DFT results

Calculations on H2PO4⁻ attack on cluster-modeled low-k organosilicate (Si(CH3)2(OH)-OSi(OH)3) in water with Si-O bond rupture (3 additional explicit water molecules, 1 M etchant, associative mechanism) with ωB97M-V/C-PCM//B3LYP-D4 (remark: this method missed its lab check) yield a G(reactant complex) − G(separated reactants) at 25 °C of -19.1 kJ mol⁻¹, a free energy of intermediate 1 (adduct) at 25 °C with respect to the separated reactants of 82.5 kJ mol⁻¹, a G(TS2) − G(separated reactants) for H transfer at 25 °C of 97.4 kJ mol⁻¹, a relative Gibbs energy of the adduct INT2 (25 °C, separated reactants as zero) of 64.4 kJ mol⁻¹, a Gibbs energy ΔG at 25 °C of the third TS referenced to the separated reactants (Si–O bond rupture accompanied by 2 hydrogen transfers) of 86.0 kJ mol⁻¹ and a product-complex free energy at 25 °C, referenced to the free reactants of -7.1 kJ mol⁻¹.

Calculations on monoclinic Hf0.25Zr0.75O2 (P21/c) alloyed with Ti at 6.25% of the metal sites (cell and ions relaxed to zero stress, single Zr23Hf7Ti2O64 SQS cell) with r²SCAN+rVV10 yield a ρ of 6.715 g cm⁻³ and an effective frequency of the polar phonons of 341 cm-1.

Calculations on an O atom (bonded to C and Al; accepting an H bond from O; one of 3 alike) of intact adsorbed Al(OiPr)3 on hydroxylated α-Al2O3(0001) (15.3 bridging OH/nm²) (at a coverage of 0.73/nm²) with HSE06 ΔSCF on r²SCAN+rVV10 geometries (remark: its lab check passed, but had no case like this) yield an O 1s core-level binding energy (CLBE, from the surface's pre-adsorption vacuum level, aligned to one measured peak) of 535.51 eV and a XPS chemical shift of O 1s from the substrate component of 1.35 eV.

With r²SCAN ΔSCF on r²SCAN+rVV10 geometries, we obtain for an N atom (in C6H18N3Ti; bonded to 2 C and Ti) of the adsorbed product of the step Ti(NMe2)4 → Ti(NMe2)3* + NMe2* on AlN(10-10) (clean surface) (at a coverage of 1.08/nm²) (remark: its lab check passed, but had no case like this; the product may have lower forms) a N 1s core-level binding energy (CLBE, from the surface's pre-adsorption vacuum level, aligned to one measured peak) of 402.95 eV, a XPS chemical shift of N 1s from the substrate component of 1.85 eV, a N 1s BE shift from the substrate line (initial-state part only) of 1.83 eV and a final-state contribution to the N 1s core-level shift relative to the substrate peak of 0.02 eV.

With r²SCAN+rVV10, we obtain for the reaction O(surface) + Br2(g) → 2 Br(surface) + 1/2 O2(g) on initially clean bixbyite Y2O3(111) with 1.5 O atoms per nm² each replaced by 2 Br (1.94 nm^2 surface supercell) (remark: not checked against measurements) a mean energy of reaction for building up this coverage from zero of -2.44 eV.

Calculations on aluminum-site palladium in PtAl2 (platinum dialuminide) (Fm-3m, No. 225) (element-rich limits at μi = μi(pure element) or where a vacancy formation energy reaches zero, other compounds neglected) with r2SCAN (remark: not checked against measurements) yield a solution energy of Pd under Pt-rich conditions, relative to bulk Pd of -0.38 eV and a solution energy of Pd under Al-rich conditions, relative to bulk Pd of 1.07 eV.

With r²SCAN ΔSCF on r²SCAN+rVV10 geometries, we obtain for a C atom (bonded to 3 H and N; one of 4 alike) of intact adsorbed Hf(NEtMe)4 on adsorbate-free cubic-phase TaN(100) with structural distortion (at a coverage of 0.65/nm²) (remark: not checked against measurements; the thin slab distorts; the surface is metastable, as it has a lower form; the slab is probably too thin, so it may be 0.4 eV off; the hole is probably overscreened in this small cell) a core-level C 1s binding-energy shift (relative to C bonded to 3 H and N in gaseous Hf(NEtMe)4, a mean over 4 such atoms, after adding the adsorbate-free surface's work function) of -1.22 eV and a final-state (screening) part of the C 1s shift (relative to C bonded to 3 H and N in gaseous Hf(NEtMe)4, a mean over 4 such atoms, after adding the adsorbate-free surface's work function) of -2.22 eV.

Calculations on a supported silver cluster of 4 atoms on uncovered CoSi2(111) (Si-Co-Si trilayer-terminated) (most stable structure located, not reacted with the substrate) with RPBE (remark: the same calculation in r2SCAN+rVV10 missed its lab check) yield an average adatom–adatom binding energy per atom of the cluster, isolated-adatom reference (positive = attractive) of -0.30 eV, an adatom detachment energy (one atom, final state an isolated adatom) of -0.34 eV, an E_form per atom (vs. bulk metal) of -0.06 eV, a per-atom atomisation energy of the adsorbed cluster into gas-phase atoms, leaving the clean slab of 2.07 eV and a dissociation energy into adsorbed 2-atom and 2-atom clusters of -0.21 eV.

With r²SCAN ΔSCF on r²SCAN+rVV10 geometries, we obtain for a surface Ti atom (bonded to 5 O, and to N of the adsorbate; 1.5 Å below the adsorbate-free surface's top heavy atom; one of 2 alike) beside the adsorbed product of the step O-H* + Zr(NMe2)4 → O-Zr(NMe2)3* + HNMe2 on TiO2(001) (anatase, hydroxylated, terminal OH at 4.7 nm⁻²) (at a coverage of 0.78/nm²) (remark: its lab check passed, but had no case like this; the real surface's full reconstruction is left out; the product may have lower forms; less sure for a transition metal in a compound) a Ti 2p3/2 BE shift from the substrate line (initial-state part only) of -0.29 eV.

Calculations on the band of the C-C stretch of CH3 bonded to C (mixed with the symmetric N-C stretch of CH2 bonded to C and N; rock of CH3 bonded to C; the 2nd highest in wavenumber of 3 such; one mode per cell) at the reacting site after the step O-H* + SiMe3(NEt2) → O-SiMe2(NEt2)* + CH4 on Q³ α-cristobalite SiO2(101) surface (4.9 SiOH nm⁻²) (supercell cross-section 1.6 nm²) with PBEsol (remark: the product may have lower forms) yield a mean length of the bonds involved in the stretch of 1.518 Å.

Calculations on the band of the wag of H bonded to B and Mo (2 modes per cell) at the reacting site after the step BH3 → BH2* + H* on uncovered (110) face of molybdenum (supercell cross-section 1.1 nm²) with r²SCAN+rVV10 (remark: such values missed their lab check in r2SCAN+rVV10; the product may have lower forms) yield a lowest harmonic normal-mode frequency within the band of 423 cm-1 and a maximum harmonic wavenumber among the band's modes of 442 cm-1.

Calculations on As on Si's site next to Ti on Si's site in 4H-SiC (P63mc) (4H polytype, charge 0, spin 1/2, on the hexagonal site of Si and the quasi-cubic site of Si, about Cs symmetry, nucleus: As with 4 C at 1.89 to 1.94 Å, part of the defect, 3.2 Å from the atom with the most spin) with PBEsol on HSE06 geometries (remark: the isotropic part lacks core polarization; in a test radical the isotropic part was over 25% off the all-electron value) yield an A_iso(⁷⁵As) of 411 MHz and a b(⁷⁵As) (anisotropic hf term, A∥ = a + 2b) of 4.93 MHz.

Calculations on a metal with a share of the trapped electrons at an O vacancy holding one H (charge -1; with two electrons trapped on metals) in amorphous mixed oxide of indium, gallium and zinc in the atomic proportions 2:1:1 with r²SCAN ΔSCF (remark: not checked against measurements; a learned potential made the glass; without the cell's charged background, about 0.2 eV higher per unit of positive charge; most sites may ionize in a larger cell; some sites aren't minima in HSE06; some sites include a lasting rearrangement of the glass; most sites are probably less stable than at charge +1) yield an average Ga 2p chemical shift at 21 gallium sites from the mean gallium binding energy in the defect-free film of -0.45 eV, a Ga 2p CLS (min. of 21 Ga sites, site BE minus average Ga BE in the defect-free film) of -1.08 eV, a Ga 2p binding energy minus its mean over Ga atoms in the defect-free film, highest of 21 sites where the atom in question is Ga of 0.02 eV, an average Ga 2p binding energy shift of the 16 Ga atoms coordinated by 3 O, with respect to the Ga average in the defect-free film of -0.52 eV, an average Ga 2p binding energy shift of the 3 Ga atoms coordinated by 4 O, with respect to the Ga average in the defect-free film of -0.22 eV and an average In 3d chemical shift at 33 indium sites from the mean indium binding energy in the defect-free film of -0.49 eV.

With r2SCAN, we obtain for vacancy-mediated migration of silver in AlMo3 (Pm-3n, No. 223) (Mo-site substitutional–vacancy pair, vacancy also on the Mo site) (remark: this method missed its lab check; an upper bound) a diffusion activation energy at constant vacancy concentration of 2.36 eV.

Calculations on Sr on Hf's site next to Ta on Hf's site in HfO2 (Pca21) (charge 0, spin 1/2, about C1 symmetry, nucleus: Hf with 7 O at 2.02 to 2.25 Å, 2.08 Å from the atom with the most spin) with HSE06 (remark: this charge is never the stable one; the electron may be partly the host's own) yield a ∫(ρ↑ − ρ↓) dV over the atom's Voronoi cell of -0.013 electrons, a PAW-sphere s spin population of the atom of -0.001 electrons, a p-projected spin magnetization within the atom's PAW sphere of -0.001 electrons and an atomic d spin population ρd (PAW sphere) of -0.013 electrons.

Calculations on an O atom (bonded to 1 In and 2 Ga; to 1 In, 2 Ga and 1 Zn without the defect; 3.04 Å from the defect) at interstitial H (charge -1; as a hydroxyl; nearest metals Zn at 2.3 Å, Zn at 2.4 Å, In at 2.6 Å, Ga at 2.6 Å and Ga at 2.7 Å) in amorphous mixed oxide of indium, gallium and zinc in the atomic proportions 2:3:1 with r2SCAN (remark: such values missed their lab check; a learned potential made the glass; metals trap two of the electrons, and in HSE06 such forms are almost never as stable as charge +1; includes a lasting rearrangement of the glass) yield a ¹⁷O QCC (C_Q) of 3.36 MHz and an EFG asymmetry parameter η of 0.31.